Calculated properties

- TaPd₂Pt (space group P4/mmm, No. 123): HISS (remark: without LO-TO splitting) highest phonon wavenumber at q = 0 (without LO–TO splitting) 211 cm^-1
- orthorhombic NiGe (space group Pnma): MACE-MPA-0 (machine-learned potential) (remark: without LO-TO splitting) highest phonon wavenumber at q = 0 (without LO–TO splitting) 251 cm^-1